Calculated properties

[DFT (PBEsol)] Ti2ReOs (#225): magnetic moment = 0.0 Bohr magnetons per atom
[PBEsol with the gap of HSE06, with independent particles] MgZr4N6 (C2/m), gap: HSE06, wavelength: 248, period: 100, width: 30, height: 150: refractive index n of the film at 248 nm = 2.81, film extinction coefficient at 248 nm = 1.59